Formula; Case; Theory; Remark; Average anion off-centering along the polar direction, relative to the fluorite sites [angstrom]
polar orthorhombic (Pca21) Hf0.5Zr0.5O2 with Lu on 6.25% of the cation sites and compensating vacancies on 1.56% of the O sites; (001) film at 0% biaxial strain, one quasi-random Hf15Zr15Lu2O63 cell; r2SCAN+rVV10; -; 0.272
polar Pca2₁ phase of Hf0.5Zr0.5O2 with 3.12 cat.% Sr and compensating vacancies on 1.56% of O sites; (111) thin film under +2% biaxial strain, one quasirandom Zr16Hf15SrO63 supercell; r2SCAN+rVV10; -; 0.259
ferroelectric orthorhombic Hf0.5Zr0.5O2 (space group Pca21) with 1.56% of the anion sites occupied by N and 1.56% by F; relaxed lattice parameters and positions (zero stress), one Hf16Zr16O62NF SQS, no configurational averaging; r2SCAN+rVV10; -; 0.284
polar Pca2₁ phase of HfO2 with 12.5 cat.% La and compensating vacancies on 3.12% of O sites; (001) thin film under -2% biaxial strain, one quasirandom Hf28La4O62 supercell; r2SCAN+rVV10; the polar phase is strongly distorted; 0.223